GGA-PBEsol run on TiPdSi (titanium palladium silicide) [P6̄2m, hexagonal], (101̄0)-oriented surface, 14.7 Å thin film finished: work function Φ = 4.55 eV